Simulation summary

Co4NNi4 (space group I4/mmm), 1 + 1 superlattice
functional: PBEsol
volume per atom: 9.9 Å³ per atom

CaIr2O6Sr (space group C2/m), 2 + 2 superlattice
functional: PBEsol
remark: doubtful
volume per atom: 11.6 Å³ per atom

CaGe4Ni2Sn2Sr (space group Amm2), 1 + 1 superlattice
functional: PET-OMat-S (machine-learned potential)
volume per atom: 21.0 Å³ per atom

Nb6GeSb (space group Pm-3), 1 + 1 superlattice
functional: PET-OMat-S (machine-learned potential)
volume per atom: 18.1 Å³ per atom

AlInPSb (space group P-4m2)
functional: PBEsol
volume per atom: 27.0 Å³ per atom

Ba2Br2CNP (space group Cm)
functional: LDA
volume per atom: 28.3 Å³ per atom

BaGaNiPd (space group P2_1/m), 2 + 2 superlattice
functional: SevenNet-0 (machine-learned potential)
volume per atom: 23.1 Å³ per atom

S4SnTi (space group I-4), 1 + 1 superlattice
functional: r²SCAN
volume per atom: 26.9 Å³ per atom

Ag2Pt (space group P-3m1)
functional: EAM (force field)
volume per atom: 15.8 Å³ per atom

RuN2 (space group Pnnm)
functional: HSE06
volume per atom: 8.8 Å³ per atom

BrCLaN2 (space group P2_1/m)
functional: r²SCAN
volume per atom: 17.0 Å³ per atom

Co2Fe3Mn3 (space group Pmm2), 1 + 1 superlattice
functional: MEAM (force field)
volume per atom: 11.7 Å³ per atom

AgCs2F5 (space group P4/mmm)
functional: PET-MAD-S 1.6 (machine-learned potential)
volume per atom: 22.1 Å³ per atom

Cd3Mg3SSeTe4 (space group Cm), 2 + 2 superlattice
functional: PET-OMat-S (machine-learned potential)
volume per atom: 32.0 Å³ per atom

GeNi2SiTi2 (space group Pmc2_1), 4 + 4 superlattice
functional: r²SCAN
volume per atom: 13.3 Å³ per atom

AlAu2Ga4InLa2 (space group Pmm2), 1 + 1 superlattice
functional: r²SCAN
volume per atom: 21.3 Å³ per atom